compound, space group, functional, result
RuCu4Al7, R-3m, r2SCAN, depth of absorption at 30.4 nm by TDDFT 37.0 nm; depth of absorption at 58.4 nm by TDDFT 18.7 nm; reflectance at 30.4 nm by TDDFT 0.31 %; reflectance at 58.4 nm by TDDFT 6.2 %
antifluorite Li2S, -, LDA, depth of absorption at 30.4 nm by TDDFT 664.4 nm; depth of absorption at 58.4 nm by TDDFT 29.5 nm; reflectance at 30.4 nm by TDDFT 0.08 %; reflectance at 58.4 nm by TDDFT 5.1 %; depth of absorption at 30.4 nm over that at 58.4 nm 22.5
BOs, "I41md, No. 109", LDA, depth of absorption at 30.4 nm by TDDFT 22.3 nm; depth of absorption at 58.4 nm by TDDFT 4.4 nm; reflectance at 30.4 nm by TDDFT 1.69 %; reflectance at 58.4 nm by TDDFT 41.7 %
B4Ba2Ir2Rh3, "Fmmm, No. 69", LDA, depth of absorption at 30.4 nm by TDDFT 19.2 nm; depth of absorption at 58.4 nm by TDDFT 5.3 nm; reflectance at 30.4 nm by TDDFT 1.23 %; reflectance at 58.4 nm by TDDFT 19.1 %
chalcopyrite MgP2Si, -, LDA, depth of absorption at 30.4 nm by TDDFT 286.3 nm; depth of absorption at 58.4 nm by TDDFT 44.3 nm; reflectance at 30.4 nm by TDDFT 0.11 %; reflectance at 58.4 nm by TDDFT 4.6 %; depth of absorption at 30.4 nm over that at 58.4 nm 6.5
Tc2V3, "P4/mmm, No. 123", LDA, depth of absorption at 30.4 nm by TDDFT 13.9 nm; depth of absorption at 58.4 nm by TDDFT 5.8 nm; reflectance at 30.4 nm by TDDFT 1.03 %; reflectance at 58.4 nm by TDDFT 28.3 %
IrPtBe2, Fm-3m, r2SCAN, depth of absorption at 30.4 nm by TDDFT 21.4 nm; depth of absorption at 58.4 nm by TDDFT 5.5 nm; reflectance at 30.4 nm by TDDFT 1.38 %; reflectance at 58.4 nm by TDDFT 29.2 %
MoTc3Al2B4, Amm2, LDA, depth of absorption at 30.4 nm by TDDFT 15.9 nm; depth of absorption at 58.4 nm by TDDFT 7.4 nm; reflectance at 30.4 nm by TDDFT 0.69 %; reflectance at 58.4 nm by TDDFT 33.9 %
LiAlCl4, Pmn21, LDA, depth of absorption at 30.4 nm by TDDFT 462.2 nm; depth of absorption at 58.4 nm by TDDFT 13.8 nm; reflectance at 30.4 nm by TDDFT 0.25 %; reflectance at 58.4 nm by TDDFT 7.2 %; depth of absorption at 30.4 nm over that at 58.4 nm 33.6
AlB4Mo, "P6/mmm, No. 191", LDA, depth of absorption at 30.4 nm by TDDFT 17.0 nm; depth of absorption at 58.4 nm by TDDFT 7.7 nm; reflectance at 30.4 nm by TDDFT 1.01 %; reflectance at 58.4 nm by TDDFT 30.7 %
C14 Os2Zr, -, LDA, depth of absorption at 30.4 nm by TDDFT 12.9 nm; depth of absorption at 58.4 nm by TDDFT 6.2 nm; reflectance at 30.4 nm by TDDFT 2.32 %; reflectance at 58.4 nm by TDDFT 26.4 %
Cl6Li2Th, "P-31m, No. 162", LDA, depth of absorption at 30.4 nm by TDDFT 106.2 nm; depth of absorption at 58.4 nm by TDDFT 11.2 nm; reflectance at 30.4 nm by TDDFT 0.41 %; reflectance at 58.4 nm by TDDFT 6.3 %; depth of absorption at 30.4 nm over that at 58.4 nm 9.5
BaP4Rh6, "P-6m2, No. 187", LDA, depth of absorption at 30.4 nm by TDDFT 16.7 nm; depth of absorption at 58.4 nm by TDDFT 6.2 nm; reflectance at 30.4 nm by TDDFT 1.32 %; reflectance at 58.4 nm by TDDFT 23.6 %
B2CaKPt6, "P6/mmm, No. 191", LDA, depth of absorption at 30.4 nm by TDDFT 12.6 nm; depth of absorption at 58.4 nm by TDDFT 5.8 nm; reflectance at 30.4 nm by TDDFT 2.15 %; reflectance at 58.4 nm by TDDFT 14.6 %
Cs2H6Si, "Fm-3m, No. 225", LDA, depth of absorption at 30.4 nm by TDDFT 104.1 nm; depth of absorption at 58.4 nm by TDDFT 12.2 nm; reflectance at 30.4 nm by TDDFT 0.32 %; reflectance at 58.4 nm by TDDFT 8.6 %; depth of absorption at 30.4 nm over that at 58.4 nm 8.5
ClH phase III, -, LDA, depth of absorption at 30.4 nm by TDDFT 353.6 nm; depth of absorption at 58.4 nm by TDDFT 12.8 nm; reflectance at 30.4 nm by TDDFT 0.23 %; reflectance at 58.4 nm by TDDFT 6.0 %; depth of absorption at 30.4 nm over that at 58.4 nm 27.6